First-principles data

Formula	Symmetry	System	Method	Result	lab value
Ta2AuMg	P4/mmm	on the lattice of Ta2AuAl	DFT (r2SCAN)	resistivity times mean free path, ρλ (in the basal plane) 7.751 10⁻¹⁶ Ω m²; resistivity times mean free path, ρλ (along c) 21.38 10⁻¹⁶ Ω m²	-
YCuIn	No. 194	-	DFT-PBEsol	resistivity times mean free path, ρλ (in the basal plane) 16.40 10⁻¹⁶ Ω m²; resistivity times mean free path, ρλ (along c) 7.231 10⁻¹⁶ Ω m²; Poisson's ratio (Hill average) 0.269; longitudinal speed of sound in a polycrystal 4.393 km/s; transverse speed of sound in a polycrystal 2.469 km/s; elastic Debye temperature 297.4 K	-
NbRe4	No. 139	-	DFT-PBEsol	resistivity times mean free path, ρλ (in the basal plane) 4.878 10⁻¹⁶ Ω m²; resistivity times mean free path, ρλ (along c) 6.919 10⁻¹⁶ Ω m²; Poisson's ratio (Hill average) 0.327; longitudinal speed of sound in a polycrystal 5.294 km/s; transverse speed of sound in a polycrystal 2.686 km/s; elastic Debye temperature 362.2 K	Nb0.2Re0.8 (alloy, α-Mn type, I-43m): Debye temperature 316 K (0 K)
ordered CoGa0.5Al0.5	No. 123	-	DFT (r2SCAN)	resistivity times mean free path, ρλ (in the basal plane) 16.21 10⁻¹⁶ Ω m²; resistivity times mean free path, ρλ (along c) 20.88 10⁻¹⁶ Ω m²	-
RuPt2	No. 164	-	optB88-vdW	resistivity times mean free path, ρλ (in the basal plane) 4.573 10⁻¹⁶ Ω m²; resistivity times mean free path, ρλ (along c) 6.815 10⁻¹⁶ Ω m²	-
Zr2CO	No. 166	P = 4 GPa	DFT (r2SCAN)	resistivity times mean free path, ρλ (in the basal plane) 9.276 10⁻¹⁶ Ω m²; resistivity times mean free path, ρλ (along c) 28.69 10⁻¹⁶ Ω m²	-
TaRhAu2	No. 123	in the TaRhNi2 lattice	DFT-PBEsol	resistivity times mean free path, ρλ (in the basal plane) 7.529 10⁻¹⁶ Ω m²; resistivity times mean free path, ρλ (along c) 7.440 10⁻¹⁶ Ω m²	-
CaSc2Te3	No. 164	-	DFT-PBEsol	resistivity times mean free path, ρλ (in the basal plane) 19.45 10⁻¹⁶ Ω m²; resistivity times mean free path, ρλ (along c) 111.7 10⁻¹⁶ Ω m²; Poisson's ratio (Hill average) 0.281; longitudinal speed of sound in a polycrystal 4.256 km/s; transverse speed of sound in a polycrystal 2.347 km/s; elastic Debye temperature 261.6 K	-
YCuSi	P-6m2	-	DFT-PBEsol	resistivity times mean free path, ρλ (in the basal plane) 21.54 10⁻¹⁶ Ω m²; resistivity times mean free path, ρλ (along c) 6.092 10⁻¹⁶ Ω m²	-
LaMgAuAg	No. 160	-	DFT (r2SCAN)	resistivity times mean free path, ρλ (in the basal plane) 10.05 10⁻¹⁶ Ω m²; resistivity times mean free path, ρλ (along c) 20.44 10⁻¹⁶ Ω m²	-
Zr4RuRh	P4/mmm	-	DFT-PBEsol	resistivity times mean free path, ρλ (in the basal plane) 10.64 10⁻¹⁶ Ω m²; resistivity times mean free path, ρλ (along c) 23.42 10⁻¹⁶ Ω m²; Poisson's ratio (Hill average) 0.310; longitudinal speed of sound in a polycrystal 5.252 km/s; transverse speed of sound in a polycrystal 2.755 km/s; elastic Debye temperature 346.6 K	-
HfZnNi	No. 107	-	r2SCAN+rVV10	resistivity times mean free path, ρλ (in the basal plane) 18.78 10⁻¹⁶ Ω m²; resistivity times mean free path, ρλ (along c) 28.89 10⁻¹⁶ Ω m²	-